With LDA, we obtain for orthorhombic HfSnO<sub>4</sub> (space group Cmmm, no. 65) (ε<sub>biax</sub> = +1% in the (001) plane) a cell volume per atom of 12 Å3/atom.